DFT results

trigonal Rb2CoAgH6 [P-3m1]; r²SCAN; size of the Co NMR quadrupolar coupling C_Q 15.5 MHz; maximum cobalt nuclear quadrupole resonance (NQR) frequency 3.32 MHz; main component V_zz of the EFG tensor at Ag -21.2 ×10²¹ V/m²; (V_xx − V_yy)/V_zz at the Ag site 0.00; main component V_zz of the EFG tensor at H 0.95 ×10²¹ V/m²; (V_xx − V_yy)/V_zz at the H site 0.12
Ca10V3O12(PO4)3F2 [P-6]; r²SCAN; per-atom electron population of the occupied F(2p) states 5.8; normalized first moment of the occupied F 2p projected density of states about the VBM -2.61 eV
triclinic La6CrGe2Se14 [P1]; r2SCAN+rVV10; main component V_zz of the EFG tensor at Cr -5.55 ×10²¹ V/m²; (V_xx − V_yy)/V_zz at the Cr site 0.08; size of the Cr NMR quadrupolar coupling C_Q 20.1 MHz; maximum chromium nuclear quadrupole resonance (NQR) frequency 10.1 MHz
cubic ZnMo2O4 [Fd-3m]; HSE; calculated smallest direct band-gap energy E_g,dir 2.48 eV
monoclinic C18H11F [P21]; HSE; calculated smallest direct band-gap energy E_g,dir 2.34 eV; calculated energy gap including spin-orbit interaction 2.30 eV
rhombohedral AgCoF3 [R-3c]; r2SCAN+U; m_n* parallel to the (001) plane 0.46 m_e; electron effective mass along c 0.52 m_e
triclinic CaY2VO6 [P1]; r2SCAN+U; size of the V NMR quadrupolar coupling C_Q 7.66 MHz; maximum vanadium nuclear quadrupole resonance (NQR) frequency 1.64 MHz
monoclinic PON [Cc]; r²SCAN; energy separation between the two highest valence bands 0.44 eV
tetragonal Cd3Mn2Te5 [I-4m2]; r2SCAN+rVV10; V/N 33.0 Å^3/atom
hexagonal BaAs2O6 [P63/mcm]; HSE; calculated electronic band gap 5.43 eV
orthorhombic BaSrLaNbO6 [P222]; r2SCAN shifted to the HSE06 gap; direct absorption edge (α = 1 μm⁻¹) 4.90 eV; calculated absorption onset energy minus bandgap 0.25 eV; direct absorption edge (α = 10 μm⁻¹) 5.35 eV; direct optical absorption coefficient α at λ = 589 nm 0.00 per μm; limiting efficiency of a 0.5-micrometre-thick solar cell based on the direct absorption spectrum 0.0 %
monoclinic RbTl2ReF8 [P2/m]; r²SCAN; electron band mass 47.00 m_e